| Crystal | Symmetry | Theory | Result |
|---|---|---|---|
| Rh5Ga2Al | Pbam | r2SCAN | nearest-neighbour Rh–Al distance 2.44 Å; nearest-neighbour Rh–Ga distance 2.54 Å |
| NaCaTiTaO6 | Pc | r2SCAN | nearest-neighbour Ti–O distance 1.91 Å; nearest-neighbour Ta–O distance 1.94 Å; nearest-neighbour Na–O distance 2.33 Å; nearest-neighbour Ca–O distance 2.36 Å |
| YFeC | Imma | r2SCAN | nearest-neighbour Fe–C distance 1.90 Å; nearest-neighbour Y–C distance 2.47 Å |
| cubic AuGaNb$_{3}$ | P2$_{1}$3, cubic | r2SCAN | nearest-neighbour Au–Ga distance 2.61 Å; nearest-neighbour Nb–Ga distance 2.80 Å |
| orthorhombic AgO$_{13}$Sb$_{5}$ | Cmcm, orthorhombic | r2SCAN | nearest-neighbour Sb–O distance 1.91 Å; nearest-neighbour Ag–O distance 2.59 Å |
| Y5Bi4P | I4/m | r²SCAN+rVV10 | nearest-neighbour Y–P distance 2.88 Å; nearest-neighbour Y–Bi distance 3.09 Å |
| orthorhombic AcAg$_{2}$BSe$_{4}$ | I222, orthorhombic | r2SCAN | nearest-neighbour B–Se distance 2.07 Å; nearest-neighbour Ag–Se distance 2.61 Å; nearest-neighbour Ac–Se distance 3.22 Å |
| monoclinic Mn$_{3}$Si$_{2}$Y | C2/m, monoclinic | r2SCAN | minimum Si–Si interatomic distance 2.37 Å; nearest-neighbour Mn–Si distance 2.42 Å; nearest-neighbour Y–Si distance 2.97 Å |
| monoclinic Br$_{12}$Tl$_{5}$U$_{2}$ | C2/m, monoclinic | r²SCAN+U | nearest-neighbour U–Br distance 2.76 Å; nearest-neighbour Tl–Br distance 3.08 Å |
| Sc2TiRu5Si2 | P4/mbm | r2SCAN | nearest-neighbour Ru–Si distance 2.34 Å; nearest-neighbour Ti–Ru distance 2.63 Å; nearest-neighbour Sc–Si distance 2.74 Å |
| triclinic Br$_{2}$IIn | P$\bar{1}$, triclinic | r²SCAN+rVV10 | nearest-neighbour In–Br distance 2.71 Å; nearest-neighbour In–I distance 2.89 Å |
| CaLa5 | P-62m | r2SCAN | minimum La–La interatomic distance 3.73 Å; nearest-neighbour Ca–La distance 3.80 Å |
| C5H9N2O8Sm | C2221 | r²SCAN+rVV10 | nearest-neighbour N–H distance 1.02 Å; nearest-neighbour H–C distance 1.09 Å; nearest-neighbour C–O distance 1.25 Å; nearest-neighbour Sm–O distance 2.34 Å |
| monoclinic Cl$_{3}$NRa$_{3}$ | C2/m, monoclinic | r²SCAN+rVV10 | nearest-neighbour Ra–N distance 2.45 Å; nearest-neighbour Ra–Cl distance 3.17 Å |
| Ti2Ni4GaAl | P4/mmm | r2SCAN | nearest-neighbour Ni–Al distance 2.52 Å; nearest-neighbour Ti–Ni distance 2.52 Å; nearest-neighbour Ni–Ga distance 2.54 Å |
| orthorhombic Cu$_{2}$Fr$_{2}$HfSe$_{4}$ | C222, orthorhombic | r²SCAN+rVV10 | nearest-neighbour Cu–Se distance 2.50 Å; nearest-neighbour Hf–Se distance 2.51 Å; nearest-neighbour Fr–Se distance 3.72 Å |
| monoclinic Ag$_{4}$La$_{3}$Pd$_{2}$ | C2/m, monoclinic | r2SCAN | minimum Ag–Ag interatomic distance 2.73 Å; nearest-neighbour Pd–Ag distance 2.76 Å; nearest-neighbour La–Pd distance 3.10 Å |
| tetragonal Pt$_{4}$Sn$_{3}$Sr$_{2}$Ti | P$\bar{4}$m2, tetragonal | r2SCAN | nearest-neighbour Pt–Sn distance 2.64 Å; nearest-neighbour Ti–Pt distance 2.66 Å; nearest-neighbour Sr–Sn distance 3.47 Å |
| YPaV2O8 | I-4m2 | r2SCAN | nearest-neighbour V–O distance 1.70 Å; nearest-neighbour Pa–O distance 2.18 Å; nearest-neighbour Y–O distance 2.29 Å |
| monoclinic F$_{6}$K$_{2}$W | C2/m, monoclinic | r²SCAN+U | nearest-neighbour W–F distance 1.96 Å; nearest-neighbour K–F distance 2.75 Å |
| orthorhombic AuGa$_{4}$Y | Cmcm, orthorhombic | r2SCAN | nearest-neighbour Au–Ga distance 2.55 Å; minimum Ga–Ga interatomic distance 2.72 Å; nearest-neighbour Y–Ga distance 2.82 Å |
| rhombohedral KSTeY | R3m, rhombohedral | r²SCAN+rVV10 | nearest-neighbour Y–S distance 2.80 Å; nearest-neighbour Y–Te distance 3.06 Å; nearest-neighbour K–S distance 3.23 Å |
| monoclinic Ag$_{5}$Sb | C2/m, monoclinic | r2SCAN | minimum Ag–Ag interatomic distance 2.91 Å; nearest-neighbour Ag–Sb distance 2.97 Å |
| Ba4Zn3Bi8 | P-4m2 | r²SCAN+rVV10 | nearest-neighbour Zn–Bi distance 2.72 Å; minimum Bi–Bi interatomic distance 3.28 Å; nearest-neighbour Ba–Bi distance 3.54 Å |